- GaAlN2 in P4/mmm, +1.6% biaxial strain in the (001) plane, other dimensions held: DFT-LDA calculated lowest direct bandgap 1.807 eV
- SnCdSi2O6 in C2/c: DFT-LDA (remark: doubtful: it includes the strain energy of another functional's geometry) formation energy per atom -2.36 eV per atom